First-principles data

MgMnAu2 in P4/mmm, no. 123, Ag on the Mg site (AgMg), 1 in 8
functional: r²SCAN
ΔE_sub: 0.95 eV

MoPtNi4 in F-43m, no. 216, Co on the Ni site (CoNi), 1 in 16
functional: r2SCAN+rVV10
ΔE_sub: 0.34 eV

Pd2In3 in P-3m1, no. 164, Pb on the In site (PbIn) (6-fold site), 1 in 18
functional: vdW-DF-cx
remark: doubtful: it includes the strain energy of another functional's geometry
ΔE_sub: 0.81 eV

Mg3RuPd2Sn3 in P-62m, no. 189, Ga on the Sn site (GaSn), 1 in 9
functional: PBEsol
ΔE_sub: 0.00 eV

Ta3Si in P1, no. 1, Ti on the Ta site (TiTa) (4-fold site), 1 in 24
functional: HSE06
remark: doubtful: it includes the strain energy of another functional's geometry
ΔE_sub: -0.22 eV

AuAg5 in P-62m, no. 189, Pd on the Ag site (PdAg) (next to 9 Ag and 3 Au), 1 in 30
functional: r²SCAN
remark: doubtful
ΔE_sub: -0.33 eV

CaScS2 in R-3m, no. 166, Cd on the Ca site (CdCa), 1 in 7
functional: LDA
remark: doubtful: it includes the strain energy of another functional's geometry
ΔE_sub: 3.91 eV

MgCu5 in P6/mmm, no. 191, Zn on the Mg site (ZnMg), 1 in 6
functional: r²SCAN
ΔE_sub: 0.84 eV

BC8 Si, substitutional Ru dopant (RuSi), 1 in 64
functional: r2SCAN+rVV10+SOC
remark: doubtful: it includes the strain energy of another functional's geometry
ΔE_sub: 0.33 eV

chalcopyrite MgSiP2, W on the Si site (WSi), 1 in 10
functional: PBEsol
ΔE_sub: 2.41 eV

Hf3NbN4 in R-3m, no. 166, Ta on the Nb site (TaNb), 1 in 4
functional: HSE06
remark: doubtful: it includes the strain energy of another functional's geometry
ΔE_sub: 0.16 eV

La6GeAs3S2 in P-1, no. 2, Si on the As site (SiAs) (site 2 of 2), 1 in 9
functional: SG4
remark: doubtful: it includes the strain energy of another functional's geometry
ΔE_sub: 2.09 eV

Y3CuO6 in P-1, no. 2, Sc on the Y site (ScY) (6-fold site), 1 in 9
functional: HSE06
ΔE_sub: 0.11 eV

Mg3Cd3S5Se in Pm, no. 6, Al on the Mg site (AlMg) (site 3 of 3), 1 in 6
functional: LDA
remark: doubtful: it includes the strain energy of another functional's geometry
ΔE_sub: 1.97 eV

CeNi2Al3 in P6/mmm, no. 191, Sr on the Ce site (SrCe), 1 in 6
functional: MS1
remark: doubtful: it includes the strain energy of another functional's geometry
ΔE_sub: 1.55 eV

Hf4NbS10 in C2/m, Cl substituting for S (site 3 of 5), 1 in 30
functional: SevenNet-0 (machine-learned potential)
remark: doubtful: it includes the strain energy of another functional's geometry
ΔE_sub: -0.38 eV